compound, space group, system, functional, E_form [eV/atom]
RuPdGeSi, P21, -, PET-MAD-S 1.6 (machine-learned potential), -0.5
Ga5PN3As, Cm, -, PET-MAD-S 1.6 (machine-learned potential), -0.4
WMoTe4, C2/m, "sheet, 1 layer", rev-vdW-DF2, -0.1
BaBi2Cl8, C2/m, -, AM05, -1.4
ordered Na0.5Li0.5Ta0.5Nb0.5O3, R3, -, DFT (PBEsol), -2.7
HfZrCN, R3m, -, PET-OMAD-S (machine-learned potential), -1.5
ordered W0.5Mo0.5N, P63/mmc, -, DFT (PBE), -0.3
ordered Mo0.25W0.75O3, Im-3m, -, r2SCAN meta-GGA, -2.2